{"compound": "In₃PSb₂", "space_group": "Cm", "system": "(010) surface, 13.4 Å film", "method": "HSE06", "electron affinity [eV]": 3.85}
{"compound": "La6In2Sb", "system": "(10-10) film, about 8 Å thick (on the ordered crystal's own axes), with Al for the outermost In", "method": "r²SCAN", "density of states N(E) averaged over approximately EF ± 0.2 eV [states/eV per atom]": 1.510}
{"compound": "Sc3InBi2O4", "space_group": "Amm2", "method": "MACE-MPA-0 (machine-learned potential)", "maximum zone-centre phonon frequency ω_max of the modelled cell [cm-1]": 654.3}
{"compound": "Y₄ZnGa₃", "space_group": "Pmm2", "system": "Li dopant on a Ga site (site 3 of 3), 1 in 12", "method": "PBEsol", "density of states N(E) averaged over approximately EF ± 0.4 eV [states/eV per atom]": 1.030}
{"compound": "Cr₂GaC MAX phase", "space_group": "P6₃/mmc", "method": "WC", "density of states N(E) averaged over approximately EF ± 0.4 eV [states/eV per atom]": 0.895}
{"compound": "LiNbTe2", "space_group": "P63/mmc", "system": "neutral Li-on-Nb antisite, 32-atom cell, from the pure elements", "method": "HSE06", "remark": "doubtful: it includes the strain energy of another functional's geometry", "E_f [eV]": 1.78}
{"compound": "NpO₂F₂", "space_group": "R3̄m", "system": "free-standing 2D crystal, 1 layer", "method": "r2SCAN+D3(BJ)", "highest spin magnetic moment among all atomic sites [Bohr magnetons]": 0.750}
{"compound": "Ba₃SiO", "space_group": "Imma", "system": "As dopant on a Si site, 1 in 6", "method": "r²SCAN", "unit-cell parameter a [Å]": 7.558, "unit cell dimension b [Å]": 10.75, "c [Å]": 7.560, "avg. dopant–NN distance (5 neighbors) [Å]": 3.440, "ΔV_atom/V_atom [%]": -0.534}
{"compound": "SrScAs", "space_group": "I4/mmm", "system": "Na dopant on a Sr site, 1 in 10", "method": "r²SCAN", "unit-cell parameter a [Å]": 4.414, "c [Å]": 16.00, "avg. dopant–NN distance (13 neighbors) [Å]": 3.545, "ΔV_atom/V_atom [%]": -0.841}
{"compound": "MgZrSb", "space_group": "P4/nmm", "system": "(100) surface, 10.8 Å film", "method": "r²SCAN", "average nearest-neighbor distance ⟨dNN⟩ [Å]": 2.933, "extent of the slab's atomic coordinates along the surface normal [Å]": 9.000, "separation of the closest pair of atoms [Å]": 2.877}
{"compound": "V₆Au", "space_group": "R3̄", "method": "AM05", "density of states N(E) averaged over approximately EF ± 0.2 eV [states/eV per atom]": 0.967}
{"compound": "Bi5SbTe9", "space_group": "P3m1", "system": "neutral Bi vacancy (site 1 of 5), 45-atom cell, from the pure elements", "method": "PBEsol+D3(BJ)", "remark": "doubtful: it includes the strain energy of another functional's geometry", "E_f [eV]": 3.08}
{"compound": "BaAl₂S₄", "system": "thin (100)-oriented layer, about 8 Å thick (on the ordered crystal's own axes), with Se for the outermost S", "method": "r²SCAN", "electron affinity [eV]": 2.76}
{"compound": "Na₅HCl₄", "space_group": "R3̄m", "system": "(112̄0) surface, 5.8 Å film", "method": "PBEsol", "electron affinity [eV]": 1.77}
{"compound": "N₂H₃I₃", "space_group": "P2₁/m", "system": "Ge dopant on a N site (4-fold site), 1 in 8", "method": "HSE06+D3(BJ)", "calculated maximum gap around the Fermi energy [eV]": 0.824, "calculated energy gap between occupied and unoccupied states [eV]": 0.135, "net magnetic moment of the simulation cell (spin only) [Bohr magnetons]": 1, "highest spin magnetic moment among all atomic sites [Bohr magnetons]": 0.313}
{"compound": "Cd₃ZnTe₃Se", "space_group": "Cm", "method": "PBEsol", "G_Hill [GPa]": 16.85, "modulus of elasticity (Hill average) [GPa]": 45.12, "maximum zone-centre phonon frequency ω_max of the modelled cell [cm-1]": 196.9, "mixing energy relative to Cd₃ZnTe₄ and Cd₃ZnSe₄ in the I4̄2m structure [meV atom⁻¹]": 7.179, "Voigt-Reuss-Hill Poisson ratio ν_VRH": 0.339, "polycrystalline P-wave velocity [km s⁻¹]": 3.442}